Simulation summary

According to ωB97X-D3(BJ), gaseous Nb(SH) (name: (sulfanyl)niobium) has a Nb–S separation of 2.343 angstrom. According to ωB97X-D3(BJ), gaseous Nb(SH)⁺ (quartet, cation of: (sulfanyl)niobium) has a Nb–S separation of 2.281 angstrom.